Simulation summary

Q: What does r2SCAN give for the carbon–silicon complex (C_i–Si_C) in 4H-silicon carbide (space group P6_3mc) (4H phase, q = 0, C lattice site with 4 C–Si distances of 1.89 Å) (remark: such values missed their lab check)?
A: The C 1s XPS binding energy shift from the pristine host (initial-state approximation, one atom 0.9 Å away from the defect center) is -0.24 eV, the C 1s XPS binding energy shift from the pristine host (initial-state approximation, one atom 2.3 Å away from the defect center) is 0.01 eV, the C 1s XPS binding energy shift from the pristine host (initial-state approximation, one atom 2.7 Å away from the defect center) is -0.39 eV, the C 1s XPS binding energy shift from the pristine host (initial-state approximation, one atom 2.8 Å away from the defect center) is -0.27 eV, the C 1s XPS binding energy shift from the pristine host (initial-state approximation, one atom 3.0 Å away from the defect center) is 0.04 eV and the C 1s XPS binding energy shift from the pristine host (initial-state approximation, one atom 3.2 Å away from the defect center) is 0.02 eV.